Mo$_{2}$RuNi (100) (No. 139) (film 5.7 angstroms in thickness) was studied in PET-OMat-S (machine-learned potential), where its specific surface energy equals 2.85 J m-2. GaAl$_{2}$As$_{3}$ (010) (No. 31) (film 12.1 angstroms in thickness) was studied in DFT-HSE06, where its specific surface energy equals 0.80 J m-2. Within DFT-HSE06, Nb$_{4}$Mn$_{5}$Al (110) (No. 123) (film 6.4 angstroms in thickness) (remark: doubtful: it includes the strain energy of another functional's geometry) is found to have a specific surface energy of 1.25 J m-2. Within DFT (LDA), AgBO$_{2}$ (001) (No. 15) (film 9.5 angstroms in thickness) (remark: doubtful: it includes the strain energy of another functional's geometry) is found to have a specific surface energy of 0.84 J m-2. Within optPBE-vdW, TiWSi$_{4}$ (100) (No. 12) (film 13.6 angstroms in thickness) (remark: doubtful: it includes the strain energy of another functional's geometry) is found to have a specific surface energy of 1.18 J m-2. Within PET-OMat-S (machine-learned potential), Hf$_{2}$Zn (100) (No. 139) (film 11.2 angstroms in thickness) is found to have a specific surface energy of 1.82 J m-2. Within DFT-r2SCAN, the (110) surface of MgFeRhPt (F-43m) (4.3 Å film) is found to have a specific surface energy of 1.61 J m-2. KIrSe$_{2}$ (11$\bar{2}$0) (No. 166) (film 7.7 angstroms in thickness) was studied in PET-OMAD-S (machine-learned potential), where its specific surface energy equals 0.86 J m-2. Within DFT-r2SCAN, KBiTe$_{2}$ (10$\bar{1}$0) (No. 166) (film 3.9 angstroms in thickness) is found to have a specific surface energy of 0.36 J m-2. Within SevenNet-0 (machine-learned potential), RhPt$_{2}$Ge$_{4}$ (010) (No. 12) (film 6.7 angstroms in thickness) is found to have a specific surface energy of 0.85 J m-2. Within PET-OMAD-S (machine-learned potential), CaAs$_{2}$ (010) (No. 62) (film 3.8 angstroms in thickness) is found to have a specific surface energy of 0.68 J m-2. La$_{4}$YSn$_{3}$ (101) (No. 140) (film 11.1 angstroms in thickness) was studied in r2SCAN+SOC, where its specific surface energy equals 0.89 J m-2. Within vdW-DF-cx, Ti$_{3}$Zr$_{2}$C$_{2}$N$_{3}$ (100) (No. 12) (film 9.0 angstroms in thickness) (remark: doubtful: it includes the strain energy of another functional's geometry) is found to have a specific surface energy of 4.08 J m-2. Within BLYP, WPtAu (100) (No. 129) (film 6.9 angstroms in thickness) (remark: doubtful: it includes the strain energy of another functional's geometry) is found to have a specific surface energy of 1.26 J m-2. Within TM, KAu$_{3}$Sn$_{3}$ (010) (No. 59) (film 11.5 angstroms in thickness) (remark: doubtful: it includes the strain energy of another functional's geometry) is found to have a specific surface energy of 0.73 J m-2. The (0001) surface of Nb4Mo3Ru2 (P-3m1) (8.2 Å film) was studied in PET-OMat-S (machine-learned potential), where its specific surface energy equals 3.19 J m-2. Within mBEEF, CdZn$_{4}$S$_{2}$Se$_{3}$ (11$\bar{2}$0) (No. 160) (film 6.0 angstroms in thickness) (remark: doubtful: it includes the strain energy of another functional's geometry) is found to have a specific surface energy of 0.39 J m-2. The (101) surface of Y3Ge2 (P4/mbm) (7.3 Å film) was studied in DFT-HSE06 (remark: doubtful: it includes the strain energy of another functional's geometry), where its specific surface energy equals 1.43 J m-2. SrIn$_{2}$I$_{4}$ (100) (No. 12) (film 18.2 angstroms in thickness) was studied in HSE12 (remark: doubtful: it includes the strain energy of another functional's geometry), where its specific surface energy equals 0.03 J m-2. Within PET-OMat-S (machine-learned potential), ZnSnPSb (010) (No. 9) (film 12.7 angstroms in thickness) is found to have a specific surface energy of 0.49 J m-2. Within MACE-MPA-0 (machine-learned potential), V$_{2}$WCr$_{3}$ (100) (No. 65) (film 8.3 angstroms in thickness) is found to have a specific surface energy of 2.91 J m-2. Within mBEEF, the (11-20) surface of KHS (R3m) (4.9 Å film) is found to have a specific surface energy of 0.25 J m-2. The (11-20) surface of IrPd5 (P-6m2) (8.2 Å film) was studied in DFT (LDA) (remark: doubtful: it includes the strain energy of another functional's geometry), where its specific surface energy equals 2.43 J m-2. Na$_{2}$Li$_{2}$PbSb$_{2}$ (0001) (No. 166) (film 8.4 angstroms in thickness) was studied in MS2 (remark: doubtful: it includes the strain energy of another functional's geometry), where its specific surface energy equals 0.23 J m-2.